1. Fm-3m HoAs(100) on Pa-3 ZnSe2(100): r2SCAN+rVV10 (remark: this method failed a lab check: work of separation) work of separation 0.677 J/m²
2. C2/c BiO2 (100) grown on P31c Si3N4 (10-10): r2SCAN+rVV10 work of separation 1.84 J/m², shortest distance across 1.61 Å, interface dipole -1.55 eV